Simulation summary

K2H6SnO6 (R-3)
functional: r2SCAN
calculated widest gap near the Fermi level: 4.612 eV
calculated gap between filled and empty levels: 4.612 eV

AlGa5P4Sb2 (#25), Ge substitutional on P (next to 4 Ga), substituted fraction x = 1/8
functional: DD-RSH-CAM
calculated widest gap near the Fermi level: 0.307 eV
calculated gap between filled and empty levels: 0.000 eV

SrInP (P3m1), neutral In vacancy, 27-atom cell
functional: HSE06
calculated widest gap near the Fermi level: 1.011 eV
calculated gap between filled and empty levels: 0.000 eV

ZrPbSc2O6 (#31), F substitutional on O (site 1 of 4), substituted fraction x = 1/24
functional: r2SCAN+rVV10
calculated widest gap near the Fermi level: 2.575 eV
calculated gap between filled and empty levels: 0.826 eV